| crystal | symmetry | case | theory | remark | result |
|---|---|---|---|---|---|
| LaSeO₃F | P1̄ | -4.5% uniaxial strain along [001], other dimensions held | HSE06 | - | theoretical band gap 5.71 eV |
| MgGeS2 | R-3m | - | PET-OMat-S (machine-learned potential) | - | bulk modulus 66 GPa |
| InCuNiHf | F4̄3m | - | LDA | - | energy of formation -0.37 eV per atom |
| BeHg3S4 | I-42m | - | DD-PBE0 | - | theoretical smallest direct gap 1.242 eV |
| ordered Mg₀.₂₅Cd₀.₅Zn₀.₂₅Se | Cm | - | MACE-MPA-0 (machine-learned potential) | - | bulk modulus 44 GPa |
| TaHfCo₄Si₄ | Cmmm | - | r²SCAN+rVV10 | - | volume 12.7 Å³ per atom |
| WV₄C₄ | I4/m | - | HSE06 | without LO-TO splitting | top optical phonon 755 cm⁻¹ |
| Al₇As₂Sb₅ | R3m | -2% uniaxial strain along [11-20] | HSE06 | - | mean transverse strain 0.473 % |